First-principles data

According to HSE, a Zn–Nb defect pair (Zn_{Sn}–Nb_{Sn}) in rutile SnO₂ [P4₂/mnm] (charge 0, spin 1/2, about Cs symmetry, nucleus: Sn with 6 O at 2.04 to 2.09 Å, 4.82 Å from the atom with the most spin, mean of 2 alike) (remark: the isotropic part lacks core polarization) has an isotropic ¹¹⁹Sn hyperfine coupling constant A_iso of 13.0 MHz and an axial component b of the tin-119 hyperfine tensor (A∥ = A_iso + 2b) of -0.85 MHz.